DFT results

Nb<sub>3</sub>SeI<sub>4</sub>Br<sub>3</sub> (P3m1, #156); r²SCAN+rVV10; ΔE(VB1–VB2) 0.00 eV
VPbNaO<sub>4</sub> (P2<sub>1</sub>/m, #11); r²SCAN+rVV10; ΔE(VB1–VB2) 0.00 eV
C<sub>14</sub>H<sub>14</sub>N<sub>4</sub>O<sub>4</sub>Zn (Cc, #9); r²SCAN+rVV10; ΔE(VB1–VB2) 0.00 eV
MgSe (Pm-3n, #223); r²SCAN+rVV10; ΔE(VB1–VB2) 0.00 eV
AgBiOTe (P4/nmm); r2SCAN; ΔE(VB1–VB2) 0.06 eV
NbK<sub>2</sub>O<sub>3</sub>F (I4mm, #107); r2SCAN; ΔE(VB1–VB2) 0.74 eV
Zr(HPO3)2 (P-3m1); r²SCAN+rVV10; ΔE(VB1–VB2) 0.31 eV
Ra3HfSn2O9 (P-3m1); r2SCAN; ΔE(VB1–VB2) 0.00 eV